Calculated properties

| Compound | Symmetry | Case | Method | Remark | Result |
|---|---|---|---|---|---|
| TaW2MoP4 | P-6m2, #187 | - | DFT-PBEsol | - | lowest optical phonon frequency at Γ (imaginary shown as negative) 98.38 cm⁻¹; ρph(300 K) in the ab plane 18.61 μΩ·cm; phonon-limited resistivity along the c axis at 300 K 13.19 μΩ·cm; total EPC strength λ 0.305; electronic mean free path ℓ at 300 K 8.385 nm |
| NbWGe2Si2 | Cmmm, #65 | - | DFT-HSE06 | - | calculated electronic band gap 0.0 eV |
| Nb2W3Al | R-3m, #166 | - | PBEsol+DMFT | - | largest persistent d-electron local moment in the paramagnet 0.084 Bohr magnetons; maximum instantaneous local moment of a d shell 1.733 Bohr magnetons; quasiparticle mass enhancement 1/Z 1.050 |
| BaSrAg4Ge2Si2 | Amm2, #38 | +3% biaxial strain parallel to (001) | DFT-PBEsol | doubtful | ΔE vs. the undeformed cell 12.31 meV/atom |